Computed values

| formula | system | method | remark | segregation energy from a substitutional site in bulk Cu (negative if bound) (most stable site) [eV] |
|---|---|---|---|---|
| Mg at the Σ9 (111)/(-1-15)[1-10] ATGB of fcc Cu | one solute atom per 1.00 nm² | r2SCAN | this method missed its lab check | -0.47 |